Computed values

[HSE06-D3(BJ)//r²SCAN+rVV10] H-covered InN(0001) with a 2×2 N-adatom reconstruction, reaction NH2(g) + H* → NH3(g) (abstraction by a radical) at a surface N adatom, surface supercell of 1.30 nm² (remark: not checked against measurements): reaction energy from separated reactants to separated products = 0.00 eV, energy change from separated reactants to products still adsorbed on the surface = -0.95 eV, desorption energy E_des (gaseous product) = 0.96 eV
[r²SCAN+rVV10] rock salt AlN with C on 2.08% of the anion sites and O on 2.08% of the anion sites, stress-free, Al48CN46O cell (remark: not checked against measurements): lattice parameter a = 4.039 Å
[DFT-r2SCAN] cubic TiC (Fm-3m, No. 225), vacancy-assisted Os migration, at a Ti lattice site with a paired Ti vacancy, rich limits bounded by the pure elements or by spontaneously forming vacancies, no competing compounds included (remark: this method missed its lab check; a lower path may be missing; diffusion in real samples may be far faster): Q with thermal equilibrium vacancies (Ti-rich limit) = 10.80 eV, Q with thermal equilibrium vacancies (C-rich limit) = 10.00 eV
[harmonic transition-state theory on r²SCAN+rVV10//rev-vdW-DF2] the reaction (CH3)2NNH2* → CH3N(CH2)NH2* + H* on Mo(110) precovered with 1.7 PhEt per nm², 1.75 nm² cell, PhEt: ethylbenzene (remark: the same calculation in rev-vdW-DF2 missed its lab check on clean surfaces' barriers; the search may have missed a lower arrangement of the layer; may be too fast, as any rise to the separated fragments isn't counted): log10 of the forward rate constant in s⁻¹ at 200 °C = 10.4, log10 of the forward rate constant in s⁻¹ at 300 °C = 10.8, log10 of the forward rate constant in s⁻¹ at 400 °C = 11.1
[r²SCAN+rVV10] otherwise bare GaAs(110), reaction Al(CH3)2* → AlCH3* + CH3* (decomposition of an adsorbed fragment; the group's CH3 moves to a surface Ga atom that is bonded to its site, and its Al atom bonds to a surface As atom that is two bonds from its site) at two bonded surface atoms (Ga-CH3 and As-Al(CH3)2), surface supercell of 1.35 nm² (remark: the initial surface has a lower form; the surface rearranged as it relaxed): zero-point energy correction to the reaction energy = 0.01 eV
[r²SCAN+rVV10//rev-vdW-DF2] the reaction HCl* → Cl* + H* on Ru/Si-terminated CsCl-type RuSi(110) precovered with 3.1 Cl per nm², 0.97 nm² cell (remark: the same calculation in rev-vdW-DF2 missed its lab check on clean surfaces' barriers): activation barrier for the back reaction starting from separately adsorbed products = 1.15 eV, ETS(covered) − ETS(clean), both relative to the gas phase = -0.03 eV
[r²SCAN ΔSCF on r²SCAN+rVV10 geometries] uncovered (0001) face of cobalt, Cl atom (bonded to Mo) of intact adsorbed MoOCl4, adsorbate coverage of 1.19 per nm² (remark: its lab check passed, but had no case like this; at best metastable, as a reacted form is lower; a charge-transfer final state, so the main line may lie higher): Cl 2p3/2 binding energy (referenced to the Fermi level, calibrated to one measured line) = 197.62 eV
[HISS] V_C close to the interface between nitrided SiO2 and the polar faces of 4H-SiC, 0.8 Å into the 4H-SiC from interface 2, the C face, (000-1), of 4H-SiC against nitrided SiO2, at a site bonded to 1 O + 3 Si, Fermi level at the VBM of 4H-SiC, against graphite (remark: one site in one model; not checked against measurements): E_f (q = +1) = -0.28 eV, E_f (q = 0) = 0.74 eV, E_f (q = -1) = 4.49 eV, E_f (q = -2) = 8.39 eV